DFT results

We ran DFT-HSE06 on 2H-CuAlO2 [P63/mmc, no. 194] (+1.5% biaxial strain parallel to (10-10)) and found that its theoretical electronic band gap is 3.30 eV.
We ran DFT-HSE06 on hexagonal Be2Hf [P6/mmm, no. 191] (under uniaxial strain of +0.75% in the [11-20] direction) and found that its theoretical electronic band gap is 0.00 eV.
We ran DFT-r2SCAN on A15 Cr3Rh [Pm-3n] (+1% biaxial strain in the (001) plane) and found that its theoretical electronic band gap is 0.00 eV. Experimentally, unstrained Cr3Rh (A15, Pm-3n) has a band gap of 0 eV (a metal, no gap).
We ran DFT-HSE06 on monoclinic TiZn2Al5 [C2/m, no. 12] (+2% biaxial strain parallel to (010)) and found that its theoretical electronic band gap is 0.00 eV.
We ran DFT-PBEsol on triclinic K4In4As3P [P1, no. 1] and found that its theoretical electronic band gap is 0.45 eV.
When Sc8BiSbTe6 [Fmm2] (-2% uniaxial strain along [010]) is calculated with DFT-PBEsol, the theoretical electronic band gap is 0.00 eV.
When monoclinic WPtS3Se [Pm, no. 6] is calculated with DFT-HSE06, the theoretical electronic band gap is 0.00 eV.
When orthorhombic BaSrCuP2 [Cmc21, no. 36] is calculated with DFT-PBEsol, the theoretical electronic band gap is 0.00 eV.
We ran r2SCANh+SOC on SnS2 [P21/c] and found that its theoretical electronic band gap is 3.06 eV. As measured, SnS2 (CdI2 type, P-3m1) has a band gap of 2.21 eV (single crystal, 300 K, indirect, allowed transitions, optical absorption).
When Sc3Rh2Pt [P4/mmm] is calculated with HISS, the theoretical electronic band gap is 0.00 eV.
We ran PBEsol+DMFT on tetragonal Sc2CoGa [P4/mmm, no. 123] and found that its theoretical electronic band gap is 0.00 eV.
When antifluorite K2ReCl6 (under uniaxial strain of +1.5% in the [001] direction) is calculated with GW (G₀W₀@r2SCAN) (remark: not the ground state), the theoretical electronic band gap is 3.76 eV.
When Fe3CoPt2 [P2/m] is calculated with TM, the theoretical electronic band gap is 0.00 eV.
We ran DFT-HSE06 on Zr2Pd2InP [I-42d] and found that its theoretical electronic band gap is 0.72 eV.
We ran evGW0@r2SCAN on rhombohedral KPF6 [R-3, no. 148] (shear strain of +3.6% between the [0001] and [11-20] directions) (remark: doubtful: the cell may not be fully relaxed) and found that its theoretical electronic band gap is 13.17 eV.
We ran DFT-r2SCAN on Ti2Ta2Nb2C3 [C2/m] (+1.5% uniaxial strain along [100]) and found that its theoretical electronic band gap is 0.00 eV.
When triclinic C6H12N2O8 [P-1, no. 2] (at a pressure of 2 GPa) is calculated with HISS, the theoretical electronic band gap is 6.55 eV.
When tetragonal NiCu3Al [I4mm, no. 107] (at a pressure of 2.5 GPa) is calculated with DFT-HSE06, the theoretical electronic band gap is 0.00 eV.
When cubic Ru3As [Pm-3n, no. 223] (lattice parameters set to Fe3As values) is calculated with DFT-HSE06, the theoretical electronic band gap is 0.00 eV.
When monoclinic In4AlP2Sb3 [C2, no. 5] (shear strain of +5.4% between the [001] and [010] directions) is calculated with DFT-HSE06, the theoretical electronic band gap is 0.86 eV.
When monoclinic C2H8FN4O4P [Cc, no. 9] (at a pressure of 4.5 GPa) is calculated with HSE06+D3(BJ), the theoretical electronic band gap is 6.49 eV.
We ran DFT-HSE06 on trigonal BiMn2F9 [P-3m1, no. 164] and found that its theoretical electronic band gap is 0.00 eV.
When tetragonal Tl2TaSBr5 [I4mm, no. 107] is calculated with DFT (LDA), the theoretical electronic band gap is 1.50 eV.
We ran DFT-HSE06 on NbPdSi [Pnma] (-1% biaxial strain in the (001) plane) and found that its theoretical electronic band gap is 0.00 eV.